Task: estimate the DFT-r2SCAN result for the 12 In atoms in In-Ga-Zn oxide (amorphous, 1:3:2 metal atomic ratio) (quenched sample no. 8, free of defects) (remark: not checked against measurements; a learned potential made the glass).
Answer: SD over atoms of the In 1s chemical shift (initial state) 0.22 eV, minimum minus mean In 1s binding energy in the initial-state approximation -0.30 eV and highest In 1s binding energy shift from the atoms' average in the initial-state approximation 0.46 eV

Task: estimate the DFT-HSE06 result for Cd on Al's site in Al8SbAs7 [F-43m] (an ordered alloy, on the 16e site with 3 As + 1 Sb neighbours at a mean 2.49 Å) (remark: not checked against measurements).
Answer: zero-phonon line for electron capture in charge state 0 0.92 eV, relaxation energy E_rel (electron capture, initial charge 0) 0.19 eV, mean phonon energy Eph for capture of an electron by the 0 charge state 35 meV, lower-bound estimate of the Huang–Rhys parameter S for electron trapping in charge state 0 5.5, classical electron capture barrier ΔEb (initial charge 0) 0.70 eV and luminescence band maximum for radiative capture of an electron by the defect with charge 0 0.73 eV

Q: What does DFT-HSE06 give for a pair made of a magnesium dopant on an aluminum site and a zinc dopant on an aluminum site in aluminum nitride (charge +1, spin 3/2, about C1 symmetry, nucleus: N with 3 Al at 1.89 to 1.92 Å and 1 Zn at 2.07 Å, 6.12 Å from the atom with the most spin) (remark: the ground state is unsure)?
A: The ¹⁴N isotropic hyperfine coupling constant is 4.87 MHz, the ¹⁴N anisotropic hyperfine constant b (A∥ = a + 2b) is 8.04 MHz, the CQ(¹⁴N) is 4.69 MHz, the ηQ is 0.07, the Voronoi atomic spin population ρ is 0.510 electrons and the net s-electron spin within the atom's projector augmented-wave sphere is 0.012 electrons.

Q: What does r2SCAN+rVV10//rev-vdW-DF2 give for the reaction AlH(CH3)2* → AlH(CH3)* + CH3* on Al/Ni-terminated NiAl(110) precovered with 3.0 (EtCp) per nm² (simulation cell of 1.64 nm² in the surface plane) (remark: the same calculation in rev-vdW-DF2 missed its lab check on clean surfaces' barriers; the saddle has no imaginary mode on a rigid slab; any barrier to entering the layer is left out)?
A: The energy of the activated complex relative to the reactant in the gas phase is -1.09 eV.

Task: estimate the LAK on r2SCAN geometries result for an O atom (bonded to 1 In and 3 Zn; 3.29 Å from the defect) at interstitial H (charge +1; as a hydroxyl; nearest metals Zn at 2.4 Å, Ga at 2.4 Å, In at 2.6 Å, In at 2.6 Å and In at 2.7 Å) in amorphous In-Ga-Zn oxide (In:Ga:Zn = 1:2:1) (remark: such values missed their lab check; a learned potential made the glass).
Answer: C_Q (e²qQ/h) of ¹⁷O -1.97 MHz

Q: What does LAK on r2SCAN geometries give for an O atom (bonded to 3 In and 1 Zn; to 3 In without the defect; 3.62 Å from the defect) at an O vacancy holding two H (charge +2; as one H on metal and a hydroxyl; the missing O was bonded to 2 In and 2 Zn; nearest metals In at 2.1 Å, In at 2.2 Å, Zn at 2.6 Å, Zn at 3.1 Å and Zn at 3.2 Å) in In-Ga-Zn oxide (amorphous, 2:1:3 metal atomic ratio) (remark: such values missed their lab check; a learned potential made the glass)?
A: The C_Q (e²qQ/h) of ¹⁷O is 1.08 MHz.

Q: What does r2SCAN on HSE06 geometries give for a pair made of a lanthanum dopant on a zirconium site and a titanium dopant on a hafnium site in HZO [Pc, monoclinic] (polar orthorhombic phase, Hf and Zr in alternate (001) planes, charge 0, spin 1/2, about C1 symmetry, nucleus: O with 1 O at 2.13 Å, 1 Hf at 2.14 Å, 2 Zr at 2.17 to 2.22 Å and 1 Ti at 2.59 Å, with the most spin) (remark: a lower, rearranged state exists)?
A: The ¹⁷O quadrupole coupling constant is -7.44 MHz and the Voronoi atomic spin population ρ is 0.492 electrons.

Task: estimate the PBEsol on r2SCAN geometries result for niobium impurity atoms dissolved in tungsten semicarbide [P-31m, trigonal] (Δμi ≤ 0 and vacancy E_f ≥ 0 as the only bounds on the rich limits, no limits from other compounds) (remark: the same calculation in r2SCAN missed its lab check).
Answer: Q (V_W mechanism, equilibrium, W-rich, from the most stable site) 4.98 eV and C-rich equilibrium activation enthalpy of diffusion via V_W, with its most stable site as the zero of energy 4.88 eV

Q: What does DFT-r2SCAN give for hydrogen interstitial migration in Ta4N5 [I4/m, tetragonal] (remark: not checked against measurements)?
A: The classical energy barrier to three-dimensional migration (no ZPE) is 2.03 eV and the migration energy for three-dimensional diffusion including zero-point energy is 1.95 eV.

Task: estimate the DD-RSH-CAM result for the titanium interstitial in InAl3P4 [P-43m, cubic] (ordered alloy) (remark: a lower state may be missing; this method missed its lab check on levels).
Answer: zero-phonon line for electron capture in charge state +2 1.35 eV, relaxation energy E_rel (electron capture, initial charge +2) 0.16 eV, mean phonon energy Eph for capture of an electron by the +2 charge state 41 meV, lower-bound estimate of the Huang–Rhys parameter S for electron trapping in charge state +2 4.0, classical electron capture barrier ΔEb (initial charge +2) 2.16 eV and luminescence band maximum for radiative capture of an electron by the defect with charge +2 1.19 eV

Task: estimate the PBEsol ΔSCF on r2SCAN+rVV10 geometries result for an N atom (in C8H21HfN2O; bonded to 2 C and Hf) of the adsorbed product of the step O-Hf(NEt2)3* + H2O → O-Hf(NEt2)2(OH)* + HNEt2 (earlier: Hf(NEt2)4 binds at O-H and loses NEt2 as HNEt2) on hydroxylated (-111) surface of monoclinic HfO2 with 2.3 terminal and 2.3 bridging OH groups per nm² (at a coverage of 0.76/nm²) (remark: not checked against measurements; the product may have lower forms).
Answer: core-level N 1s binding-energy shift relative to N bonded to 2 C and Hf in gaseous Hf(NEt2)4 0.01 eV

Q: What does r2SCAN+rVV10 give for O-covered Ta(110) at a coverage of 19.6 O atoms/nm², starting from the clean surface (lateral cell area of 0.92 nm²) (remark: a rebuilt layer, which a real surface needn't reach)?
A: The average Bader charge of added O bonded to 5 Ta, at least one of which lies more than 0.6 Å above it is -1.37 e and the average O-Ta bond length for added O bonded to 5 Ta (at least one of them more than 0.6 Å above the O) is 2.143 Å.